r2SCAN run on V₂S₃ in R-3c, 2 GPa finished: V/N = 15.3 A^3/atom
LDA run on V₂MoCr in F-43m, biaxially strained by +1.5% in the (001) plane finished: V/N = 12.9 A^3/atom
rVV10 run on WTe₃Se₈ in R-3m, 3 GPa finished: V/N = 26.2 A^3/atom
HSEsol run on Al4AsS3 in I4/mmm, +3.6% uniaxial strain along [001] finished: V/N = 17.2 A^3/atom